First-principles data

According to r2SCAN meta-GGA, TaFe2B4 (Immm) has a nearest-neighbour spacing d(B–B) of 1.78 Å, a minimum iron–boron bond distance d_min of 2.11 Å and a minimum tantalum–boron bond distance d_min of 2.37 Å.

At the r2SCAN meta-GGA level, MnPd3Sb (P4/mmm) shows a minimum manganese–palladium bond distance d_min of 2.75 Å, a minimum palladium–antimony bond distance d_min of 2.76 Å and a nearest-neighbour spacing d(Pd–Pd) of 2.79 Å.

At the r2SCAN+rVV10 level, (H3O)Br·2H2O (P1) shows a minimum oxygen–hydrogen bond distance d_min of 0.98 Å and a minimum hydrogen–bromine bond distance d_min of 2.05 Å.

At the r2SCAN meta-GGA level, La4YMg (P4/mmm) shows a minimum lanthanum–magnesium bond distance d_min of 3.46 Å, a nearest-neighbour spacing d(La–La) of 3.71 Å and a minimum lanthanum–yttrium bond distance d_min of 3.73 Å.

At the r2SCAN meta-GGA level, EuGa3(BO3)4 (C2) shows a minimum boron–oxygen bond distance d_min of 1.36 Å, a minimum gallium–oxygen bond distance d_min of 1.91 Å and a minimum europium–oxygen bond distance d_min of 2.33 Å.

At the r2SCAN meta-GGA level, orthorhombic yttrium molybdate (Pbcn) shows a minimum molybdenum–oxygen bond distance d_min of 1.76 Å and a minimum yttrium–oxygen bond distance d_min of 2.23 Å.

According to r2SCAN+rVV10, C12H12CrO6 (R3c) has a minimum hydrogen–carbon bond distance d_min of 1.08 Å, a minimum carbon–oxygen bond distance d_min of 1.17 Å and a minimum chromium–carbon bond distance d_min of 1.81 Å.

According to r2SCAN meta-GGA, Ba2Sr3Ge4 (P2_1/c) has a nearest-neighbour spacing d(Ge–Ge) of 2.49 Å, a minimum strontium–germanium bond distance d_min of 3.23 Å and a minimum barium–germanium bond distance d_min of 3.40 Å.

According to r2SCAN meta-GGA, Mg2RhZn6 (P-3m1) has a nearest-neighbour spacing d(Zn–Zn) of 2.51 Å, a minimum rhodium–zinc bond distance d_min of 2.56 Å and a minimum magnesium–zinc bond distance d_min of 2.95 Å.

At the r2SCAN+rVV10 level, Cm2PoS2 (P-3m1) shows a nearest-neighbour distance d(Cm–S) of 2.75 Å and a nearest-neighbour distance d(Cm–Po) of 3.39 Å.

At the r2SCAN meta-GGA level, Sc2NbRh5 (Pbam) shows a minimum niobium–rhodium bond distance d_min of 2.57 Å and a minimum scandium–rhodium bond distance d_min of 2.66 Å.

At the r2SCAN meta-GGA level, alpha-scandium shows a nearest-neighbour spacing d(Sc–Sc) of 3.27 Å.

According to r2SCAN+rVV10, LiRhI4 (C2/m) has a minimum rhodium–iodine bond distance d_min of 2.69 Å and a minimum lithium–iodine bond distance d_min of 2.88 Å.

According to r2SCAN meta-GGA, BaPrTcN4 (P2_1/m) has a minimum technetium–nitrogen bond distance d_min of 1.78 Å, a minimum praseodymium–nitrogen bond distance d_min of 2.47 Å and a minimum barium–nitrogen bond distance d_min of 2.83 Å.

At the r2SCAN meta-GGA level, ScHfZrIn (P4/nmm) shows a nearest-neighbour spacing d(Hf–Hf) of 3.09 Å, a nearest-neighbour spacing d(Sc–Sc) of 3.09 Å and a minimum zirconium–indium bond distance d_min of 3.09 Å.

At the r2SCAN meta-GGA level, NbV2Pd8 (C2/m) shows a minimum vanadium–palladium bond distance d_min of 2.65 Å and a minimum niobium–palladium bond distance d_min of 2.74 Å.